{"compound": "AgAlO₂ (silver aluminate)", "space_group": "No. 33", "system": "(010)-oriented surface, 10.3 Å film", "method": "HSE06@PBE", "theoretical band gap [eV]": 2.23, "expt.": "bulk AgAlO2 (orthorhombic β, Pna21): band gap = 2.95 eV"}
{"compound": "HfTiSi₄", "space_group": "No. 22", "method": "rev-vdW-DF2", "theoretical band gap [eV]": 0.00}